| formula | symmetry | theory | electronic part of the relative permittivity at the r²SCAN level |
|---|---|---|---|
| Mg3ScO3N | #129 | r2SCAN | 4.55 |
| HgAl2S4 | I-4 | r2SCAN | 5.26 |